DFT results

| Formula | Symmetry | Case | Theory | Remark | Result |
|---|---|---|---|---|---|
| monoclinic HfO2 | P21/c | Cr on Hf's site, net spin 3 μB at charge -1 and 4 μB at charge -2 | HISS + one-dimensional multiphonon theory with HSE06 coupling | one vibration describes it poorly; other routes probably dominate; such values missed their lab check badly, and real capture can be far faster | electron capture cross-section σ_n at 300 K via direct multiphonon emission, defect charge q = -1 before capture 1.1e-17 cm² |
| wurtzite GaN | P63mc | Rh on Ga's site, net spin 2 μB at charge 0 and 3 μB at charge -1 | HSE06 + one-dimensional multiphonon theory | such values missed their lab check badly, and real capture can be far faster | electron capture cross-section σ_n at 300 K via direct multiphonon emission, defect charge q = 0 before capture 5e-17 cm²; electron capture cross-section σ_n at 150 K via direct multiphonon emission, defect charge q = 0 before capture 4.6e-17 cm²; electron capture cross-section σ_n at 450 K via direct multiphonon emission, defect charge q = 0 before capture 6.2e-17 cm²; electron trapping coefficient at 300 K via direct multiphonon emission, trap charge state 0 prior to capture 1.3e-09 cm³/s; local Arrhenius activation energy of the electron-capture cross-section σ_n at about 300 K, trap charge 0 before capture 0.01 eV |